First-principles data

formula	system	theory	remark	result
GaN(10-10) passivated with a single OH on every outermost Ga and a single H on every outermost N	etch step *Ga + *NH + HF(g) + NH3(g) → *Ga-F + *NH-H + NH3(g) (HF splitting its H-F bond over Ga and NH, with NH3 as the proton's relay), 0.99 nm² surface cell	r2SCAN+rVV10	-	position of the slab's highest filled level prior to reaction, with the vacuum level set to zero -6.52 eV; energy of the lowest unoccupied state of the initial slab, referenced to vacuum -3.64 eV
clean GaP(110)	reaction Sb(CH3)3(g) → Sb(CH3)2* + CH3* (dissociative adsorption; Sb(CH3)2 goes to the P atom and CH3 to the Ga atom) at two bonded surface atoms (bare Ga and bare P), 1.25 nm² cell	r2SCAN+rVV10	its k-points omit Γ, so the gap may be too wide	ε_HOMO of the starting slab relative to the vacuum level -5.79 eV; E_LUMO of the slab vs. vacuum (before the step) -3.92 eV